4H-SiC, O_{i}-V_{Si} associate, 4H polytype, charge +1, spin 1/2, on the hexagonal site of Si, about Cs symmetry, nucleus: Si with 4 C at 1.87 to 1.90 Å, 4.57 Å from the atom with the most spin, mean of 2 alike by hybrid DFT (HSE06) (remark: a lower, rearranged state exists; the isotropic part lacks core polarization) => ²⁹Si HFC Axx (principal value of smallest magnitude) -7.99 MHz, ²⁹Si principal hyperfine coupling constant (intermediate in magnitude) -8.17 MHz, ²⁹Si A-tensor eigenvalue of greatest magnitude -11.9 MHz
diamond cubic Si (Fd-3m), interstitial Tc, charge -1, spin 1, about Td symmetry, nucleus: Si with 4 Si at 2.36 Å, 6.08 Å from the atom with the most spin, mean of 24 alike by hybrid DFT (HSE06) (remark: sensitive to the k-mesh; the isotropic part lacks core polarization) => ²⁹Si HFC Axx (principal value of smallest magnitude) -1.91 MHz, ²⁹Si principal hyperfine coupling constant (intermediate in magnitude) -1.94 MHz, ²⁹Si A-tensor eigenvalue of greatest magnitude -2.74 MHz